Task: estimate the hybrid DFT (HSE06) result for rhombohedral NiCr2GeO6 (#146).
Answer: sizes of the largest moments within atomic spheres (Cr) 2.51 μB and sizes of the largest moments within atomic spheres (Ni) 1.68 μB

Q: What does DFT (r2SCAN) give for monoclinic SiO2 (#15)?
A: The energy above hull is 19 meV/atom, the cohesive energy is 6.45 eV/atom and the density is 1.85 g/cm³.
In experiments on SiO2 (amorphous, fused quartz), the density is 2200 kg/m³ (298 K). In experiments on SiO2 (α-quartz, P3121), the cohesive energy is 1857 kJ/mol (298 K, atomisation enthalpy at 25 °C).

Task: estimate the DFT (r2SCAN) result for tetragonal Zr2Co (#140).
Answer: quadrupole coupling size (Co) 23.3 MHz and highest NQR line (Co) 4.99 MHz

Task: estimate the r2SCAN+SOC result for Rb2CeI4Cl2 (C2/m).
Answer: valence spin splitting 0.00 meV, valence spin splitting coefficient α 0.00 eV Å, conduction spin splitting 0.00 meV and conduction spin splitting coefficient α 0.00 eV Å

Q: What does DFT (r2SCAN) give for CaNi2SiP (I4mm)?
A: The interband ε2 (3 eV) is 11 and the interband ε2 (5 eV) is 6.2.

Q: What does r2SCAN+U give for monoclinic ZnNiCr4O8 (#8)?
A: The mean Bader basin volume (Zn) is 10.6 Å³, the mean Bader basin volume (Ni) is 11.0 Å³, the mean Bader basin volume (Cr) is 7.6 Å³ and the mean Bader basin volume (O) is 11.6 Å³.

Task: estimate the DFT (r2SCAN) result for orthorhombic Mg2Ag7Zn2 (#44).
Answer: theoretical band gap 0.00 eV

Q: What does DFT (r2SCAN) give for La3Zn3In2 (Cmcm)?
A: The resistivity times mean free path along worst axis is 34.1 ×10⁻¹⁶ Ω m².

Task: estimate the DFT (r2SCAN) result for Ti5Fe4Zn (P4/mmm).
Answer: magnetic moment 0.00 μB per atom

Task: estimate the DFT (r2SCAN) result for tetragonal ScIn4 (#87).
Answer: plasma frequency 5.66 eV, rms Fermi velocity 6.36 ×10⁵ m/s, resistivity times mean free path 10.6 ×10⁻¹⁶ Ω m², lowest plasma frequency 5.38 eV, highest plasma frequency 5.80 eV and resistivity times mean free path along best axis 10.2 ×10⁻¹⁶ Ω m²

Q: What does DFT (r2SCAN) give for LiTa3O8 (C2/c)?
A: The distance to the next valence band is 0.01 eV.

Q: What does r2SCAN+rVV10 give for Cs3CaSn2Br9 (P-3m1)?
A: The field gradient Vzz (Ca) is 0.023 ×10²¹ V/m², the field gradient's asymmetry (Ca) is 0.00, the quadrupole coupling size (Ca) is 0.023 MHz, the highest NQR line (Ca) is 0.005 MHz, the field gradient Vzz (Sn) is 0.052 ×10²¹ V/m² and the field gradient's asymmetry (Sn) is 0.00.

Q: What does DFT (r2SCAN) give for orthorhombic CrNi5Rh6 (#65)?
A: The mean Bader basin volume (Cr) is 9.5 Å³, the mean Bader basin volume (Ni) is 10.6 Å³ and the mean Bader basin volume (Rh) is 14.7 Å³.

Task: estimate the DFT (r2SCAN) result for rhombohedral Au2AlBi (#166).
Answer: resistivity times mean free path along worst axis 11.1 ×10⁻¹⁶ Ω m²

Task: estimate the DFT (r2SCAN) result for orthorhombic EuNi2Ga3 (#63).
Answer: bulk modulus 100 GPa

Task: estimate the DFT (r2SCAN) result for orthorhombic CaIn2GaSn (#63).
Answer: formation energy -0.27 eV per atom

Q: What does r2SCAN+rVV10 give for monoclinic Sr3Ce2HfP6 (#12)?
A: The theoretical least direct gap is 0.80 eV and the theoretical band gap with spin-orbit coupling is 0.62 eV.

Q: What does hybrid DFT (HSE06) give for rhombohedral SnSbSe (#166)?
A: The theoretical band gap is 0.22 eV.

Q: What does r2SCAN+U+rVV10 give for monoclinic BaHgMnCl4 (#11)?
A: The sizes of spin moments (with spin-orbit coupling, Mn) is 4.29 μB.

Q: What does DFT (r2SCAN) give for orthorhombic Sc2Mo3Si4 (#62)?
A: The elastic constant (C11) is 341 GPa, the elastic constant (C12) is 84.1 GPa, the elastic constant (C13) is 106 GPa, the elastic constant (C22) is 337 GPa, the elastic constant (C23) is 123 GPa and the elastic constant (C33) is 299 GPa.

Task: estimate the DFT (r2SCAN) result for orthorhombic Sr2Ru5B4 (#69).
Answer: mean Bader basin volume (Sr) 16.7 Å³, mean Bader basin volume (Ru) 17.4 Å³ and mean Bader basin volume (B) 9.7 Å³

Task: estimate the r2SCAN+rVV10 result for triclinic In5Ga2Bi4 (#2).
Answer: elastic constant (C24) 2.6 GPa, elastic constant (C25) -0.5 GPa, elastic constant (C26) -0.1 GPa, elastic constant (C34) 0.9 GPa, elastic constant (C35) -0.5 GPa and elastic constant (C36) 0.2 GPa

Q: What does DFT (r2SCAN) give for monoclinic La4CoAg2 (#12) (remark: metallic, and in good metals electrons carry most of the heat)?
A: The bulk over shear modulus is 3.04, the longitudinal sound speed is 2.69 km/s, the transverse sound speed is 1.29 km/s, the mean sound speed is 1.45 km/s, the Debye temperature is 140 K and the minimum lattice thermal conductivity is 0.31 W/(m K).

Task: estimate the DFT (r2SCAN) result for hexagonal Ti4GaAsN2 (#187).
Answer: quadrupole coupling size (As) 61.9 MHz, highest NQR line (As) 30.9 MHz, field gradient Vzz (N) -0.12 ×10²¹ V/m², field gradient's asymmetry (N) 0.00, quadrupole coupling size (N) 0.060 MHz and highest NQR line (N) 0.045 MHz